Computed values

[the study of adsorption in HSE06+D4 (starting from r2SCAN's structures)] wurtzite CoO [P63mc], (10-10) surface: adsorption energy of H2O by HSE06+D4 = -1.31 eV, adsorption energy of NH3 by HSE06+D4 = -1.47 eV, adsorption energy of H2O less that of NH3 by HSE06+D4 = 0.15 eV